AuGaSe2 (P42/m), (101) surface, 17.6 Å film by HSEsol => calculated band gap 3.0 eV
Al8C3N4 (#166) by AM05 => density of states within about 0.4 eV of the Fermi energy 0.093 states/eV per atom